Formula; Space group; Functional; Shear modulus [GPa]; Young's modulus [GPa]; Poisson ratio; Density [g/cm³]; Hydrostatic bulk modulus [GPa]; Universal anisotropy index
InNb₅; P4/mmm, No. 123; r2SCAN; 47.1; 129; 0.37; 8.63; 159; 0.38